First-principles data

Task: estimate the DFT (r2SCAN) result for an O vacancy near the interface of HfO₂/SiO₂ on Si(110) (in amorphous HfO₂, 4.8 Å from the first SiO₂/HfO₂ interface (interface 2), site coordinated by 3 Hf) (remark: one site in one model; one charge is only metastable; the same calculation in HSE06 missed its lab check).
Answer: ε(+1/0) − E_VBM, Si 1.06 eV

Task: estimate the TASK result for a regular Si-Si bond with added H near the interface of nitrided SiO2 on Si(001) (1.2 Å into the Si from interface 1) (remark: one site in one model; a metastable level in HSE06; the defect moves or rebonds away from this site; the same calculation in HSE06 missed its lab check).
Answer: ε(+1/0) − E_VBM, Si 0.66 eV and ε(0/-1) − E_VBM, Si 0.57 eV